{"compound": "the reaction (CH3)3CN* → CH3C(CH3)CH3* + N* on Si-terminated tetragonal WSi2(112)", "method": "rev-vdW-DF2", "remark": "not checked against measurements", "ΔEr (each adsorbed species calculated separately) [eV]": -0.66}
{"compound": "one H2 molecule on free-standing graphene with a divacancy whose 4 rim atoms are replaced by O", "method": "transition-state theory on RPBE-D3(0) on r²SCAN+rVV10 geometries", "remark": "not checked against measurements; rough, by a factor of ten or more; no tunnelling", "log10 of the crossing frequency in s⁻¹ through a single pore from the gas at 1 bar, 25 °C": -33.1, "log10 of the crossing frequency in s⁻¹ through a single pore from the gas at 1 bar, 400 °C": -11.0}
{"compound": "lone Cr atom on free-standing trigonal-prismatic (1H) monolayer MoS2 with two O replacing the stacked S pair of one column", "system": "at the transition state for passing through", "method": "r²SCAN+rVV10", "remark": "the path crosses beside the opening", "vertical distance from the sheet midplane [angstrom]": 0.60, "QB(Cr) [e]": 0.89, "atomic moment of chromium by Hirshfeld analysis [μB]": 0.35, "net spin moment [μB]": 0, "shortest chromium–sulfur distance [angstrom]": 2.15, "shortest chromium–molybdenum distance [angstrom]": 2.19}
{"compound": "monoclinic HfO2", "space_group": "P2_1/c", "system": "Co on the Hf site (Co_Hf), net spin 2 μB at charge +1 and 3 μB at charge 0, in a metastable form at charge 0", "method": "DD-r²SCAN + one-dimensional multiphonon theory with HSE06 coupling", "remark": "the same atoms are lower as another defect; the spin is unsure; a lower electronic state was found; the host also self-traps holes; such values missed their lab check badly, and real capture can be far faster", "hole capture cross section by direct multiphonon emission at 300 K for the defect in charge state 0 [cm²]": 1.6e-15}
{"compound": "perovskite (SrTiO3)_4 containing 1 Sr-site La and 1 Ti-site Al", "system": "lowest arrangement found, (110) film at 0% biaxial strain, space group P1, pseudocubic axes a ≤ b", "method": "PBEsol on r²SCAN+rVV10 geometries", "remark": "this method missed its lab check; for one orientation of the dopants; its symmetry isn't settled", "optical dielectric constant along the a axis": 5.65, "high-frequency relative permittivity ε∞ in the b direction": 5.76, "high-frequency relative permittivity parallel to the c axis": 5.74}
{"compound": "reaction ScCl2(g) + e⁻ → ScCl⁺(g) + Cl(g) + 2e⁻", "method": "r²SCAN-D4//ωB97X-D3(BJ)", "remark": "not checked against measurements", "thermochemical reaction threshold ΔE(0 K) [eV]": 11.58}
{"compound": "amorphous Al2O3 bearing 7.2 OH per nm², with adsorbed N2H4", "system": "coverage 0.90 per nm², intact", "method": "rev-vdW-DF2//r²SCAN+rVV10", "remark": "not checked against measurements; one small patch, and a learned potential made the glass; the surface is metastable, as it has a lower form", "energy of adsorption, negative when adsorption is favorable [eV]": -1.40}
{"compound": "O-loss channel forming Mn(OH)⁻ in DEA to gaseous MnO(OH)", "method": "PBE0-D3(BJ)//ωB97X-D3(BJ)", "remark": "not checked against measurements", "thermochemical reaction threshold ΔE(0 K) [eV]": 3.26}